Simulation summary

According to DFT (PBEsol), Li2BaSiS4 (I-42m) (on the lattice of Li2RaSiS4) has a lowest q = 0 optical phonon frequency ν_opt (minus sign if imaginary) of 92.32 cm⁻¹, an average electronic part of the relative permittivity of 4.692, a static refractive index n(0) averaged over directions of 2.166 and a birefringence (ne − no) of 0.020.

At the r2SCAN meta-GGA level, ordered PbSe0.5Te0.5 (I-42d) shows a crystal density of 5.866 g cm⁻³, an average nearest-neighbour interatomic distance of 3.011 Å, an a-axis lattice constant of 7.046 Å, a cell length c of 14.16 Å and an average Pb-site bond length (4 nearest neighbors) of 3.059 Å.

According to PBEsol+DMFT, Mn5NiSn2N2 (I4/mmm) has a calculated bandgap energy of 0.00 eV.

According to B3LYP, CsFeF6 (R-3m) (on the lattice of FrFeF6) (remark: without LO-TO splitting) has a highest Γ-point phonon frequency of 665 cm⁻¹.

According to HSE06 hybrid DFT, B1 YN (+2.4% shear strain between [001] and [110]) (remark: without LO-TO splitting) has a highest Γ-point phonon frequency of 206 cm⁻¹.

At the r2SCAN meta-GGA level, ordered Cs0.5Rb0.5PbBr3 (Pmn2_1) shows a crystal density of 4.958 g cm⁻³, an average nearest-neighbour interatomic distance of 3.103 Å, an a-axis lattice constant of 4.597 Å, a b-axis length of 9.701 Å, a cell length c of 16.70 Å and a mean nearest-neighbour (NN) distance of cesium for a coordination number of 9 of 3.761 Å.

According to AK13, K3Ag2AuF6 (C2/m) has a calculated bandgap energy of 3.96 eV.

According to DFT (PBEsol), LaCo2Ge2 (I4/mmm) has an E_form of -0.63 eV/atom.

At the r2SCAN meta-GGA level, La2NiSi (R3m) shows a DOS within ~0.2 eV of EF of 0.688 states/eV per atom, an average vF of 2.841 10⁵ m/s, a ħω_p (directional average) of 2.391 eV, a ħω_p,ab of 2.452 eV, a ρ0λ averaged over transport directions of 27.99 10⁻¹⁶ Ω m² and a ρλ figure of merit for basal-plane transport of 25.62 10⁻¹⁶ Ω m².

According to PET-MAD-S 1.6 (machine-learned potential), RaAlInTe4 (I222) (-1.2% uniaxial strain along [100]) has a volume of 39.1 Å³ per atom.

According to HSE06 hybrid DFT, In2GaAl2P5 (I-4m2) has a calculated smallest valence-to-conduction band gap at the same k-point of 2.263 eV.

At the rev-vdW-DF2 level, Al4NAs2Sb (I-4) (remark: doubtful: the gap is so narrow that the bands may be crossed or inverted) shows a calculated bandgap energy of 0.06 eV.

According to r²SCAN+rVV10, Ba2Sr2Bi2O (I4/mmm) (remark: doubtful: the cell and its end members may not have kept one structure) has a mixing enthalpy with respect to I4/mmm Ba4Bi2O and I4/mmm Sr4Bi2O of 88.41 meV atom⁻¹.

At the PBEsol+DMFT level, Mn2CoZn (P4mm) (at 5 GPa) shows a maximum long-time d-shell magnetic moment in the paramagnetic phase of 3.269 μ_B and a max. instantaneous d moment of 3.473 μ_B.

At the PET-OMat-S (machine-learned potential) level, rock-salt AlN (-1.2% biaxial strain in the (001) plane) shows an elastic strain energy of 3.179 meV atom⁻¹ and a mean in-plane stress σ∥ (positive = tensile) of -5.270 GPa.

According to r²SCAN+rVV10, Nb2GaC (R-3m) has an E_form of -0.55 eV/atom.